First-principles data

| Compound | Symmetry | System | Method | net spin moment [Bohr magnetons per atom] |
|---|---|---|---|---|
| Co2Fe2NiPt | P6/mmm, no. 191 | m/n superlattice, m = 2, n = 2 | r2SCAN-L | 1.60 |
| Co10CuPd | P-6m2 | 1 + 1 superlattice | r²SCAN | 1.50 |
| CoPd6Zn | P-6m2, no. 187 | m/n superlattice, m = 1, n = 1 | GGA-PBEsol | 0.39 |
| C2CrHf | I4_1/amd, no. 141 | - | r2SCAN+rVV10 | 0.48 |
| Co2HfRu2Sc2Ti | P4mm, no. 99 | m/n superlattice, m = 1, n = 1 | TM | 0.08 |
| Al2GaInMn4 | P4/mmm, no. 123 | m/n superlattice, m = 1, n = 1 | rVV10 | 1.19 |
| MgLaNdCoCd | Pmmm | 1 + 1 superlattice | GGA-PBEsol | 0.70 |
| Cl2Fe | - | 2D form, 180°-twisted bilayer, Cl-on-Cl stacking | DFT-LDA | 1.33 |